Simulation summary

Crystal, Symmetry, System, Theory, N–O bond length at the defect [Å]
ordered Hf₀.₅Zr₀.₅O₂, No. 7, "N substitutional on O, orthorhombic (polar), (001) planes occupied alternately by Hf and Zr, defect charge +2, O site with CN = 3, C1 local symmetry", PBEsol at r2SCAN's lattice, 1.388